Simulation summary

Ba₃Cr₂O₈ (barium chromate(V)) (C2, monoclinic); r2SCAN+U; theoretical minimum direct band gap: 0.59 eV
L21 InCu₂Gd; PBE; net magnetization: 0.00 μB/atom
V₂CaO₄ (P2₁/c, monoclinic); r2SCAN+U; ρ_calc: 4.61 g/cm³; formation energy with respect to competing phases: -73 meV atom⁻¹
Pt₃Fe (I4/mmm, tetragonal); r²SCAN; E_AFM − E_FM at the same geometry: 93.7 meV per magnetic atom; change in ferromagnetic stabilization energy per 1% increase in volume: 1.40 meV per magnetic atom; volume expansion with ferromagnetically aligned spins relative to antiferromagnetically aligned spins: 0.16 %; FM/AFM ratio of local magnetic moment magnitudes: 1.24
Ni₉Si₂O₁₅ (P1, triclinic); r2SCAN+U; largest local moment: 1.69 μ_B; saturation magnetization: 0.09 T; lowest energy among non-FM spin configurations, referenced to FM: -26.4 meV per magnetic atom
ZnTlKCl₄ (P2₁/m, monoclinic); r2SCAN+rVV10; ρ_calc: 3.88 g/cm³; E_coh per atom: 3.10 eV per atom
Co₈Hf (I4/mmm, tetragonal); r²SCAN; formation enthalpy: -0.01 eV per atom
KAlMo₂O₈ (potassium aluminium molybdate) (P3̄m1, trigonal); HSE06; net magnetization: 0.00 μB/atom
PbTl₂Te₂ (Cm, monoclinic); r2SCAN+rVV10; theoretical E_gap: 0.83 eV
beta-RbCrCl3 (C2/m); r2SCAN+U; formation enthalpy: -1.74 eV per atom
Ca4In2Te5 (R-3m); HSE06; theoretical E_gap: 0.45 eV
CsMgSb (P63/mmc); r²SCAN; ρ_calc: 3.75 g/cm³; formation energy with respect to competing phases: 121 meV atom⁻¹; E_coh per atom: 2.27 eV per atom